According to r2SCAN+rVV10//rev-vdW-DF2, the reaction cyclo[C(CH3)CH2CH2CH2CH2]* → cyclo[C(CH3)CH2CH2CH2CH]* + H* on Si-terminated PtSi(011) (axes b < a < c) (remark: not checked against measurements) has a ΔE_rxn (species adsorbed separately) of -0.49 eV.

According to rev-vdW-DF2//r2SCAN+rVV10, the reaction OH* + AcOH → OAc* + H2O (AcOH = acetic acid) on amorphous SiO2 with 4.1 OH per nm² (1.45 nm² cell) (remark: not checked against measurements; one patch of a glass that a learned potential made; the slab has a lower form) has a reaction energy to the adsorbed products, relative to the separated reactants of -0.46 eV, an overall reaction energy, separated reactants to separated products of 0.08 eV, an overall reaction energy, separated reactants to separated products (annealed surface) of -0.14 eV and a byproduct desorption energy, E_des of 0.53 eV.

At the rev-vdW-DF2 level, the reaction RuO(acac)* → Ru(acac)* + O* on Ru(10-11) (acac: acetylacetonate) (remark: this method puts whole depositions too far uphill; close to its periodic image, so may depend on the cell's size) shows a ΔE_rxn (species adsorbed separately) of -0.20 eV.

According to r2SCAN+rVV10//rev-vdW-DF2, CH3C(N)NCO(a) → CH3CN(a) + NCO(a) on the copper (111) surface (remark: not checked against measurements) has a ΔE_rxn (species adsorbed separately) of -0.22 eV.

At the RPBE//rev-vdW-DF2 level, the decomposition of surface-bound C2H5 to surface-bound CH3CH and hydrogen adatom on Mo(111) (remark: not checked against measurements) shows a ΔE_rxn (species adsorbed separately) of -0.07 eV.

At the rev-vdW-DF2 on r2SCAN+rVV10 geometries level, the reaction Si-N + NH3 → Si-NH2 + H-N of one molecule with one Si-N bond in a-Hf2Si2O5N2 (one reaction site chosen for its low-lying saddle point, scissile bond 1.78 Å, target Si with a first shell of 2 O and 2 N, leaving N with 1 Si and 3 Hf at 98°, 112° and 136° to the scissile bond) (remark: the same calculation in r2SCAN+rVV10 missed its lab check on reaction energies; a learned potential made the glass; other bonds change too; the search is unsure in glasses with a metal) shows a product-state energy with the free molecule plus empty glass as the zero of energy (negative = more stable) of -0.11 eV.

At the r2SCAN on r2SCAN+rVV10 geometries level, the reaction Si-Si + H2O → Si-OH + H-Si of one molecule with one Si-Si bond in amorphous Si40C44H60 (SiC:H, [H] = 42 at.%) (cleaving one typical 2.41 Å bond, attacked Si center with 3 C and 1 Si ligands, leaving Si with 3 C and 1 Si, angles to the bond at the leaving atom 100°, 104° and 118°) (remark: the same calculation in r2SCAN+rVV10 missed its lab check on reaction energies; the glass is a bond-switching model) shows a product-state energy with the free molecule plus empty glass as the zero of energy (negative = more stable) of -0.10 eV.

At the optB88-vdW//rev-vdW-DF2 level, the reaction Co(acac)* + O* → Co(CH3C(O)CHC(CH2)O)* + OH* on Co(0001) (acac: acetylacetonate) (remark: this method puts whole depositions too far uphill) shows a ΔE_rxn (species adsorbed separately) of 0.03 eV.

According to r2SCAN+rVV10//rev-vdW-DF2, the reaction SiBr2I* → SiBrI* + Br* on Si-terminated C49-TiSi2(021) (axes a < c < b) (remark: not checked against measurements; the surface itself rearranges; a bond is so stretched that an adsorbate may be little more than its pieces) has a ΔE_rxn (species adsorbed separately) of -0.62 eV.

At the HSE06-D3(BJ)//r2SCAN+rVV10 level, the reaction N-H* + Hf(NO3)4 → N-Hf(NO3)3* + HNO3 on amorphous Si3N4 film surface with NH2 and NH site densities of 4.3 and 4.3 nm⁻², respectively (surface cell area 1.16 nm²) (remark: not checked against measurements; its edge-sharing tetrahedra may be unusually reactive; one patch of a glass that a learned potential made; the slab has a lower form) shows a reaction energy to the adsorbed products, relative to the separated reactants of -0.88 eV, an overall reaction energy, separated reactants to separated products of -0.47 eV and a byproduct desorption energy, E_des of 0.42 eV.

According to r2SCAN+rVV10, the reaction O-H* + BCl3 → O-BCl2* + HCl (first ligand exchange) on hydroxylated α-Al2O3(0001), with 15.3 bridging OH per nm² (1.37 nm² cell) (remark: not checked against measurements; other bonds change too) has a reaction energy ΔE, separated reactants → separated products of -0.72 eV, a reaction energy from separated reactants to adsorbed products, before desorption of -1.41 eV and an E_des (product) of 0.69 eV.

According to optB88-vdW//rev-vdW-DF2, the reaction TiBr4* + AlH2* → AlH2Br* + TiBr3* on Al-terminated Al3Ti(110) (remark: this method puts whole depositions too far uphill; the program warned about an electronic state) has a ΔE_rxn (species adsorbed separately) of -0.07 eV.

At the r2SCAN+rVV10//rev-vdW-DF2 level, SiI3CH3(a) → CH3(a) + SiI3(a) at the Si-terminated TaSi2(10-12) surface (remark: not checked against measurements) shows a ΔE_rxn (species adsorbed separately) of -0.91 eV.

According to RPBE//rev-vdW-DF2, the W(110) surface reaction step AlH3F(s) + WOF3(s) → WHOF3(s) + AlH2F(s), with (s) denoting an adsorbed surface species (remark: this method puts whole depositions too far uphill) has a ΔE_rxn (species adsorbed separately) of 0.78 eV.

According to r2SCAN on r2SCAN+rVV10 geometries, the reaction Ta-O + H2 → Ta-H + H-O of one molecule with one Ta-O bond in a-Ta2O5 (for one representative 2.02 Å Ta–O bond, attacked Ta coordinated by 6 O, leaving O by 2 Ta, Ta–O–Ta angle 167°) (remark: the same calculation in r2SCAN+rVV10 missed its lab check on reaction energies; a learned potential made the glass; other bonds change too; the search is unsure in glasses with a metal; reducing the cations instead may be far more favourable; the attacked bond doesn't fully break) has a product-state energy with the free molecule plus empty glass as the zero of energy (negative = more stable) of 1.35 eV.

At the r2SCAN on r2SCAN+rVV10 geometries level, the reaction Si-N + HCl → Si-Cl + H-N of one molecule with one Si-N bond in SiOCN (amorphous, 11 at% H, model formula Si40O40N18C10H14) (single site selected for low ETS, d(Si–N) = 1.69 Å, attacked Si bonded to 2 O + 2 N, leaving N to 1 H + 2 Si at θ = 117°, 135° from this bond) (remark: the same calculation in r2SCAN+rVV10 missed its lab check on reaction energies; the glass is a bond-switching model; the attacked bond doesn't fully break) shows a product-state energy with the free molecule plus empty glass as the zero of energy (negative = more stable) of -0.22 eV.

According to r2SCAN+rVV10//rev-vdW-DF2, the dissociation of CHC* into C2* and H* on the Si-terminated TiSi(210) surface (lattice parameters b < c < a) (remark: not checked against measurements) has a ΔE_rxn (species adsorbed separately) of 0.48 eV.

At the rev-vdW-DF2//r2SCAN+rVV10 level, the reaction Cl* + Si2H6 → SiH3* + SiH3Cl on 2×1-reconstructed Si(100) with both atoms of each dimer terminated by one Cl apiece (surface cell area 1.18 nm²) (remark: not checked against measurements; the gaseous product is hardly bound there) shows a reaction energy to the adsorbed products, relative to the separated reactants of -0.13 eV.

At the r2SCAN+rVV10 level, the reaction O-H* + SiH4 → O-SiH3* + H2 on amorphous Si2N2O with 1.7 NH2, 3.4 OH and 3.4 NH per nm² (1.18 nm² cell) (remark: not checked against measurements; its edge-sharing tetrahedra may be unusually reactive; one patch of a glass that a learned potential made; the gaseous product is hardly bound there; the slab has a lower form) shows a reaction energy to the adsorbed products, relative to the separated reactants of -0.94 eV.

At the rev-vdW-DF2 level, the step in which adsorbed CNC(CH3)NCHO and adsorbed O react to give adsorbed CNC(CH3)NCO and adsorbed OH on Ir(111) (remark: not checked against measurements) shows a ΔE_rxn (species adsorbed separately) of 0.02 eV.

At the optB88-vdW//r2SCAN+rVV10 level, the reaction [C2H5O]* + Ru(tmm)(CO)3 → [C2H5O]Ru(tmm)(CO)2* + CO (Ru(tmm)(CO)3 = tricarbonyl(trimethylenemethane)ruthenium) at a full inhibitor layer of ethanol (bound by EtOH + OH* → C2H5O* + H2O; 4.1 per nm²), less one molecule per cell, on amorphous TiO2 with 4.1 OH/nm² (surface cell area 1.46 nm²) (remark: not checked against measurements; one patch of a glass that a learned potential made) shows a reaction energy to the adsorbed products, relative to the separated reactants of 0.13 eV and an overall reaction energy, separated reactants to separated products of 0.39 eV.

According to r2SCAN+rVV10//rev-vdW-DF2, I transfer from adsorbed SiHI to the Mo/Si-terminated tetragonal MoSi2(110) surface to give SiH* and I* (remark: not checked against measurements) has a ΔE_rxn (species adsorbed separately) of -0.62 eV.

According to rev-vdW-DF2//r2SCAN+rVV10, the reaction Ru(PhEt)(Et-chd) → Ru(PhEt)* + Et-chd* (Ru(PhEt)(Et-chd) = (1-ethyl-1,4-cyclohexadiene)(ethylbenzene)ruthenium) at a full inhibitor layer of 3-hexyne (bound by hexyne → C6H9* + ½ H2; 2.8 per nm²), less one molecule per cell, on clean (100) surface of TiN (surface cell area 1.78 nm²) (remark: not checked against measurements) has a reaction energy to the adsorbed products, relative to the separated reactants of -1.08 eV.

According to rev-vdW-DF2 on r2SCAN+rVV10 geometries, the reaction Si-O + HCl → Si-Cl + H-O of one molecule with one Si-O bond in OH-containing amorphous SiO2 (OH/Si molar ratio 1/6, cell composition Si36O75H6) (averaged over 3 representative bonds) (remark: the same calculation in r2SCAN+rVV10 missed its lab check on reaction energies; the glass is a bond-switching model; at some sites the attacked bond doesn't fully break; at some sites it includes a lasting rearrangement of the glass) has a product-state energy with the free molecule plus empty glass as the zero of energy (negative = more stable) of 0.66 eV.

According to optB88-vdW//rev-vdW-DF2, the loss of one F ligand from Al(N(CH3)2)F2* to form Al(N(CH3)2)F* and F* on RuAl(100) with Al termination (remark: this method puts whole depositions too far uphill) has a ΔE_rxn (species adsorbed separately) of 0.68 eV.

At the optB88-vdW//rev-vdW-DF2 level, scission of surface-bound CH3NH into surface-bound CH3 and NH on the Al termination of θ-CuAl2(001) (remark: not checked against measurements) shows a ΔE_rxn (species adsorbed separately) of -1.01 eV.

According to rev-vdW-DF2, the reaction Co(cyclo[C(CHCH3)CHCHCHCH])* → Co* + cyclo[C(CHCH3)CHCHCHCH]* on Al/Co-terminated CoAl(110) (remark: this method puts whole depositions too far uphill; the program warned about an electronic state) has a ΔE_rxn (species adsorbed separately) of 0.50 eV.

According to HSE06-D3(BJ)//r2SCAN+rVV10, the reaction Sn (second layer) + Si (top layer) → Sn (top layer) + Si (second layer) (direct exchange between the top two layers; the two bonded atoms swap places directly, with no adatom or vacancy to help) on hydrogen-passivated silicon (001) 2×1 surface at −3.0% strain parallel to the surface (2.22 nm² supercell) (remark: not checked against measurements) has a ΔrE of -0.07 eV.

According to optB88-vdW//rev-vdW-DF2, Nb(CH3)2Cl2(a) → Nb(CH3)Cl2(a) + CH3(a) at the Si-terminated NbSi2(10-12) surface (remark: this method puts whole depositions too far uphill; the surface itself rearranges) has a ΔE_rxn (species adsorbed separately) of -1.02 eV.

According to HSE06-D3(BJ)//r2SCAN+rVV10, the reaction O-H* + Hf(MeCp)2Me(OMe) → O-Hf(MeCp)2Me* + MeOH (Hf(MeCp)2Me(OMe) = methoxo(methyl)bis(methylcyclopentadienyl)hafnium) on amorphous MoO3 with 4.1 × 10¹⁴ OH/cm² (model of Mo native oxide) (surface cell area 1.46 nm²) (remark: not checked against measurements; one patch of a glass that a learned potential made) has an overall reaction energy, separated reactants to separated products of -1.36 eV.

At the optB88-vdW//rev-vdW-DF2 level, the reaction C2H2* → 2 CH* on Ni-terminated δ-Ni2Si(100) (axes b < a < c) (remark: not checked against measurements) shows a ΔE_rxn (species adsorbed separately) of 0.66 eV.

At the rev-vdW-DF2//r2SCAN+rVV10 level, the reaction N-H* + HfCl4 → N-HfCl3* + HCl on θ-TaN(0001), with a full layer of NH in the places of the next N (surface cell area 0.89 nm²) (remark: not checked against measurements; its electronic state is in doubt) shows a reaction energy to the adsorbed products, relative to the separated reactants of -1.23 eV, an overall reaction energy, separated reactants to separated products of -0.83 eV and a byproduct desorption energy, E_des of 0.41 eV.